At the DFT-PBEsol level, MgZr3Au2NiAl2 (space group Amm2) (on the lattice of MgZr3Ir2NiAl2) shows an electronic density of states near the Fermi level (within about 0.2 eV) of 0.628 states/eV per atom.
According to DFT-HSE06, TaHfSi2P2 (space group P4mm) (on the lattice of TaNbSi2P2) has an electronic density of states near the Fermi level (within about 0.2 eV) of 0.170 states/eV per atom.